DFT results

Calculations on C16H20Br6N6O2Re (P-1, No. 2) with r2SCAN+rVV10 yield a sizes of spin moments (with spin-orbit coupling, Re) of 1.92 μB and a net spin moment (with spin-orbit coupling) of 2.94 μB per formula unit. Calculations on lanthanum uranium oxide (La3UO7) (Cmcm, No. 63) with r2SCAN+U yield a sizes of spin moments (with spin-orbit coupling, U) of 0.81 μB and a net spin moment (with spin-orbit coupling) of 0.93 μB per formula unit. With DFT-r2SCAN, we obtain for intermetallic MnPt6Cu (Fm-3m, No. 225) a sizes of spin moments (with spin-orbit coupling, Mn) of 4.05 μB. With DFT-r2SCAN, we obtain for Cr2Pu3N6 (I4/mmm) a sizes of spin moments (with spin-orbit coupling, Cr) of 1.63 μB. Calculations on PuMgBe2H8 (P-3) with DFT-r2SCAN yield a sizes of spin moments (with spin-orbit coupling, Pu) of 4.75 μB and a net spin moment (with spin-orbit coupling) of 5.84 μB per formula unit. With r2SCAN+U+rVV10, we obtain for Hg3VSe2F6 (C2/m, No. 12) a sizes of spin moments (with spin-orbit coupling, V) of 0.79 μB and a net spin moment (with spin-orbit coupling) of 1.00 μB per formula unit. Calculations on intermetallic V3WMn2 (P4/mmm, No. 123) with DFT-r2SCAN yield a sizes of spin moments (with spin-orbit coupling, Mn) of 2.74 μB. With DFT-r2SCAN, we obtain for vanadium palladium telluride (V2Pd9Te) (P4/mmm, No. 123) a sizes of spin moments (with spin-orbit coupling, V) of 1.67 μB. With DFT-r2SCAN, we obtain for FeNi9Sb2 (P4/mmm) a sizes of spin moments (with spin-orbit coupling, Fe) of 3.24 μB. With DFT-r2SCAN, we obtain for intermetallic LaSn (Cmmm, No. 65) a sizes of spin moments (with spin-orbit coupling, La) of 0.17 μB. With r2SCAN+U, we obtain for cesium calcium uranium bromide (CsCaUBr6) (P-31c, No. 163) a sizes of spin moments (with spin-orbit coupling, U) of 2.68 μB and a net spin moment (with spin-orbit coupling) of 2.90 μB per formula unit. Calculations on iron tantalum telluride (FeTaTe4) (C2/m, No. 12) with r2SCAN+rVV10 yield a sizes of spin moments (with spin-orbit coupling, Fe) of 1.84 μB. Calculations on cesium lithium neptunium bromide (CsLiNpBr5) (C2/c, No. 15) with r2SCAN+U yield a sizes of spin moments (with spin-orbit coupling, Np) of 3.65 μB. Calculations on Ba2CmSbO6 (R-3, No. 148) with DFT-r2SCAN yield a sizes of spin moments (with spin-orbit coupling, Cm) of 6.14 μB. Calculations on (O2)Bi2F6 (Cmce, No. 64) with r2SCAN+rVV10 yield a sizes of spin moments (with spin-orbit coupling, O) of 0.55 μB. With DFT-r2SCAN, we obtain for intermetallic TaMnCo (Imma, No. 74) a sizes of spin moments (with spin-orbit coupling, Ta) of 0.41 μB, a sizes of spin moments (with spin-orbit coupling, Mn) of 2.55 μB, a sizes of spin moments (with spin-orbit coupling, Co) of 1.35 μB and a net spin moment (with spin-orbit coupling) of 3.23 μB per formula unit.